Compound  Case  Method  Remark  Highest harmonic LVM wavenumber of the defect in a rigid host [cm-1]  Bader charge of that F [e]
F on O's site in amorphous InGaZnO4 of low density (4.75 g/cm³)  charge +1, as a fluoride ion, with F bonded to Ga at 1.91 Å, In at 2.21 Å  r²SCAN  a learned potential made the glass  399  -0.78